Computed values

r2SCAN meta-GGA run on Sc5MgGa4 (P4/mmm) finished: permittivity at 633 nm (ε1) = -3.0, permittivity at 633 nm (ε2) = 25
HSE06 hybrid DFT run on LiMnScCl6 (P-31c, #163) finished: calculated band gap = 4.8 eV
r²SCAN+rVV10 run on 1T-HfS2 (P-3m1) finished: quadrupole coupling size (S) = 0.698 MHz, highest NQR line (S) = 0.349 MHz
r2SCAN meta-GGA run on Sc8Ti (I4/mmm, #139) finished: mean Bader charge (Ti) = -2.30 e